DFT results

r2SCAN+rVV10 run on otherwise H-covered Ge(110), reaction SbH3(g) → SbH2* + H* (dissociative adsorption) at two bonded surface atoms (bare Ge and bare Ge), 1.36 nm² cell finished: Sb-Ge distance at the transition state (a bond that the reaction forms) = 2.68 Å, H-Ge distance at the transition state (a bond that the reaction forms) = 2.04 Å, Sb-H distance at the transition state (a bond that the reaction breaks) = 1.87 Å, lower bound on the transition state's imaginary frequency = 706 cm-1